Calculated properties

1. Na2LiBe2F7 (space group P-421m), element: F, site: F2: BSE on r2SCAN Bethe-Salpeter exciton binding energy E_b of the first F 1s absorption peak 1.2 eV, linear dichroism at the F 1s absorption edge 1.76 Mb